Simulation summary

crystal & system & theory & remark & result \\
\hline
a-HfO$_2$ with an OH site density of 6.7 sites/nm² & reaction [C2H4S2]H* + HfCl4 → [C2H4S2]HfCl3* + HCl at a full inhibitor layer of 1,2-ethanedithiol (bound by ethanedithiol + OH* → C2H5S2* + H2O; 3.3 per nm²), less one molecule per cell,, 1.19 nm² periodic slab model & r2SCAN+rVV10 & not checked against measurements; one patch of a glass that a learned potential made & TS energy relative to separated reactants -0.14 eV; E$_a$ from the adsorbed state 1.15 eV; adsorbed-product state energy with respect to the isolated reactants -0.67 eV; ΔE$_{rxn}$ (separated reactants → separated products) -0.07 eV \\
bare TiN(100) & reaction C8H17S* + H2 → OctSH + H* at a full inhibitor layer of 1-octanethiol (bound by OctSH → C8H17S* + ½ H2; 5.6 per nm²), 1.78 nm² cell & r2SCAN+rVV10 & this method missed its lab check on layers' densities and losses & adsorbed-product state energy with respect to the isolated reactants 0.95 eV; ΔE$_{rxn}$ (separated reactants → separated products) 2.53 eV; reaction energy from the separated reactants to the separated products, with the surface annealed 2.25 eV; E$_{des}$ of the gaseous product 1.59 eV \\